Calculations on diffusion of W along the (11-21)[1-100] symmetric tilt GB in hcp Ru with RPBE (remark: the same calculation in r2SCAN missed its lab check) yield a diffusion barrier of the W_RuV_Ru pair along [1-100] of 1.39 eV and a diffusion barrier of the W_RuV_Ru pair along [11-2-6] of 1.39 eV.